Calculated properties

Task: estimate the DFT-PBEsol result for the (110) Fe1 Hf2 In1 surface (space group No. 123) (10.7 Å film).
Answer: γ_surf 1.55 J/m^2

Task: estimate the WC result for the (111) Rh3 Sn1 surface (space group No. 221) (9.0 Å film) (remark: doubtful: it includes the strain energy of another functional's geometry).
Answer: γ_surf 1.53 J/m^2

Task: estimate the MACE-MPA-0 (machine-learned potential) result for the (110) In1 Ni1 Sc2 surface (space group No. 123) (9.0 Å film).
Answer: γ_surf 0.99 J/m^2

Q: What does PET-OMAD-S (machine-learned potential) give for the (112̄0) Ca1 Cu2 Ge2 Y1 surface (space group No. 164) (6.3 Å film)?
A: The γ_surf is 1.38 J/m^2.